Compound & Symmetry & System & Method & Result \\
\hline
As$_{4}$Cd$_{2}$GeSi & I$\bar{4}$ & temperature: 300, grain: 50 & Boltzmann equation in r2SCAN+rVV10 & r2SCAN BTE lattice thermal conductivity at 300 K, averaged over x, y and z 6.75 W m-1 K-1; lattice part of the thermal conductivity at 50 nm grain size and 300 K calculated with dispersion-inclusive r²SCAN 2.2 W m-1 K-1 \\
Li2CdSiO4 & Pnma & temperature: 300 & Boltzmann equation in r2SCAN & r2SCAN BTE lattice thermal conductivity at 300 K, averaged over x, y and z 6.36 W m-1 K-1; lattice thermal conductivity along the least conductive direction at 300 K (r2SCAN) 4.29 W m-1 K-1; ratio of the largest to the smallest principal lattice thermal conductivity at 300 K calculated with r2SCAN 2.0; mean fractional phonon linewidth ⟨Γ/ω⟩ at T = 300 K from r²SCAN 1.8 %; fraction of the phonon thermal conductivity carried by interband tunneling at 300 K (r2SCAN BTE) 6 % \\
BrNOSm$_{2}$ & P3m1 & temperature: 300 & Boltzmann equation in r2SCAN & r2SCAN BTE lattice thermal conductivity at 300 K, averaged over x, y and z 8.43 W m-1 K-1; lattice thermal conductivity along the least conductive direction at 300 K (r2SCAN) 2.60 W m-1 K-1; ratio of the largest to the smallest principal lattice thermal conductivity at 300 K calculated with r2SCAN 4.4; mean fractional phonon linewidth ⟨Γ/ω⟩ at T = 300 K from r²SCAN 1.1 %; fraction of the phonon thermal conductivity carried by interband tunneling at 300 K (r2SCAN BTE) 1 % \\
KInS2 & R-3m & temperature: 300 & Boltzmann equation in r2SCAN & r2SCAN BTE lattice thermal conductivity at 300 K, averaged over x, y and z 2.75 W m-1 K-1 \\